{"formula": "MnRhGe", "sg": "P-62m, no. 189", "case": "-3% strain along [1-100], no Poisson relaxation", "xc": "SevenNet-l3i5 (machine-learned potential)", "total energy per atom referenced to zero strain [meV/atom]": 9.614, "tension-positive uniaxial stress [GPa]": -6.932}
{"formula": "SnGeSi10", "sg": "Cm, no. 8", "case": "under biaxial strain of +2.4% in the (001) plane", "xc": "GFN1-xTB (tight binding)", "total energy per atom referenced to zero strain [meV/atom]": 12.65, "mean in-plane stress σ_∥ (positive = tensile) [GPa]": 3.560}
{"formula": "Hf5CN4", "sg": "R-3m, no. 166", "case": "under biaxial strain of -0.75% in the (0001) plane", "xc": "SevenNet-0 (machine-learned potential)", "total energy per atom referenced to zero strain [meV/atom]": 1.506, "mean in-plane stress σ_∥ (positive = tensile) [GPa]": -2.715}
{"formula": "PdSnSb2", "sg": "R3m, no. 160", "case": "under +2.25% shear between [11-20] and [1-100]", "xc": "PET-MAD-S 1.6 (machine-learned potential)", "total energy per atom referenced to zero strain [meV/atom]": 0.458, "shearing stress (τ) [GPa]": 0.229}
{"formula": "In4Se3S", "sg": "P3m1, no. 156", "case": "(0001)-plane biaxial strain: +2%, cell clamped out of plane", "xc": "SevenNet-0+D3(BJ) (machine-learned potential)", "total energy per atom referenced to zero strain [meV/atom]": 6.477, "mean in-plane stress σ_∥ (positive = tensile) [GPa]": 1.667}
{"formula": "Ca3ZnF8", "sg": "Cmmm, no. 65", "case": "under biaxial strain of -1.2% in the (100) plane", "xc": "DFT-PBE", "total energy per atom referenced to zero strain [meV/atom]": 2.313, "mean in-plane stress σ_∥ (positive = tensile) [GPa]": -2.049}
{"formula": "Ti6VC2N5", "sg": "R3m, no. 160", "case": "(0001)-plane biaxial strain: +1.5%, cell clamped out of plane", "xc": "PET-OMat-S (machine-learned potential)", "total energy per atom referenced to zero strain [meV/atom]": 8.124, "mean in-plane stress σ_∥ (positive = tensile) [GPa]": 8.634}
{"formula": "CuGaW2O8", "sg": "P2, no. 3", "case": "under +1.5% shear between [001] and [010]", "xc": "PET-MAD-S 1.6 (machine-learned potential)", "total energy per atom referenced to zero strain [meV/atom]": 0.411, "shearing stress (τ) [GPa]": 0.879}